Simulation summary

Q: What does r2SCAN give for a complex of oxygen-site nitrogen and an oxygen monovacancy in monoclinic HfO$_2$ (P2$_1$/c, #14) (O sites: CN = 4 to Hf, d$_{avg}$ = 2.20 Å, and CN = 4 to Hf, d$_{avg}$ = 2.20 Å, M = 0 μB (q = -1), 1 μB (q = -2), metastable at q = -2) (remark: the pair isn't bound at some charges; one charge would lose its carrier to a band; such energies were too low in their lab check)?
A: The vertical photoionization energy (electron release from charge -2) is 0.50 eV.

Q: What does optB88-vdW on rev-vdW-DF2 geometries give for an ordered monolayer of the thiol C10H5F17S (R-SH → RS* + H*, R = 1H,1H,2H,2H-perfluorodecyl, H* on a surface anion) on pristine MgO(100) (3.79 molecules/nm², 2 per cell) (remark: this kind of calculation missed its lab check; such changes were mostly too negative; protons moved, so the layer isn't quite the equation's product)?
A: The change in work function on coating (the step in the vacuum level, with no band bending) is 2.10 eV.

Task: estimate the rev-vdW-DF2 result for the reaction HCl* → Cl* + H* on Al/Cu-terminated θ-CuAl2(101).
Answer: Cl-H distance in the transition state (breaking bond) 1.48 Å, magnitude of the transition state's imaginary frequency (rigid slab) 181 cm-1, net Bader charge on the adsorbate in the transition state -0.33 e and zero-point correction to the forward barrier -0.08 eV

Task: estimate the PW6B95-D3(BJ)//ωB97X-D3(BJ) result for the reactant complex of the gas-phase abstraction Co(tmeda)Cl2 + CH3 → Co(CH3N(CH2)CH2CH2N(CH3)CH3)Cl2 + CH4 (triplet; tmeda: tetramethylethylenediamine) (remark: not checked against measurements; spin-contaminated).
Answer: enthalpy at 298 K relative to the separated reactants -52.1 kJ/mol

Task: estimate the r2SCAN with semicore states result for an O atom (bonded to 1 In and 3 Zn at 1.95 to 2.08 Å) (the lower in coupling of 2 such) in amorphous In-Zn-O with In:Zn = 1:3 (non-defective cell, melt-quench realization 5) (remark: such values missed their lab check; a learned potential made the glass).
Answer: quadrupole coupling C_Q of ¹⁷O 1.62 MHz

Q: What does r2SCAN+rVV10 give for rutile-phase TiO$_2$ containing 1 Be and 1 W in place of Ti atoms per 16 formula units (most stable configuration found, cell and ions fully relaxed, P1 symmetry, ideal rutile axes (a ≤ b)) (remark: not checked against measurements; the rutile cell is partly reconstructed; the rutile cell can't hold a distortion that may lower it)?
A: The lattice constant a is 4.583 Å, the lattice constant b is 4.634 Å, the lattice constant c is 2.944 Å, the volume per formula unit is 31.26 Å³ and the largest deviation of a cell angle from 90° is 0.2 degrees.

Task: estimate the r2SCAN result for GeTe (R3m) (polar rhombohedral structure, in biaxial tension in (0001), equal strains in the plane, free along its normal).
Answer: stiffness of the softest long-wavelength acoustic wave (at 2% biaxial strain) 10.0 GPa

Q: What does r2SCAN+rVV10 give for the band of the symmetric Mo-C stretch of CH2 bonded to C and three Mo (mixed with the skeletal bend at CH2 bonded to C and three Mo; skeletal bend at Mo bonded to C and 10 Mo; one mode per cell) at the reacting site after the step ZnEt2 → ZnEt* + Et* on clean Mo(110) (lateral cell size 1.1 nm²) (remark: such values missed their lab check in r2SCAN+rVV10; the product may have lower forms)?
A: The harmonic wavenumber is 441 cm-1 and the harmonic wavenumber with D in place of H is 409 cm-1.

Task: estimate the LAK on r2SCAN geometries result for an O atom (bonded to 1 In, 1 Ga and 1 Zn; 3.30 Å from the defect) at interstitial H (charge -1; as H on metal; nearest metals Ga at 1.6 Å, Zn at 2.1 Å, In at 2.8 Å, Zn at 3.0 Å and Zn at 3.2 Å) in amorphous In-Ga-Zn-O (In:Ga:Zn = 1:2:1) (remark: such values missed their lab check; a learned potential made the glass; usually not the lowest form at this charge).
Answer: quadrupole coupling C_Q of ¹⁷O 4.07 MHz

Task: estimate the r2SCAN result for a complex of oxygen-site chlorine and aluminum-site zinc in alpha-Al$_2$O$_3$ (R$\bar{3}$c, #167) (charge state 0) (remark: such values missed their lab check).
Answer: initial-state O 1s binding-energy shift from the perfect crystal (mean over 2 atoms 2.1 Å from the defect's centre) -0.14 eV, initial-state O 1s binding-energy shift from the perfect crystal (one atom 2.2 Å from the defect's centre) -0.55 eV, initial-state O 1s binding-energy shift from the perfect crystal (one atom 2.3 Å from the defect's centre) -0.62 eV, initial-state O 1s binding-energy shift from the perfect crystal (one atom 2.8 Å from the defect's centre) 0.08 eV, initial-state O 1s binding-energy shift from the perfect crystal (one atom 2.9 Å from the defect's centre) -0.12 eV and initial-state O 1s binding-energy shift from the perfect crystal (mean over 2 atoms 3.4 Å from the defect's centre) 0.01 eV

Q: What does PBEsol give for W substituting for Cu at the coincidence interface of Al-terminated θ-CuAl2(001) with TiN(001) (one solute atom per 0.72 nm², matched at 1:4 surface cells, rotated by 0°, TiN strained by 0.3% and 0.3%) (remark: not checked against measurements; an idealized interface, with no sites tried inside the TiN)?
A: The segregation energy from a substitutional site in bulk CuAl2 (negative if bound) (most stable site) is -0.72 eV.

Task: estimate the HSE06 result for a complex of sulfur-site carbon and a sulfur monovacancy in 2H-MoS$_2$ (P6$_3$/mmc, #194) (2H polytype, at the measured lattice, charge 0, C3v symmetry, local vibrational mode: the 2nd highest of 2).
Answer: harmonic wavenumber 536 cm-1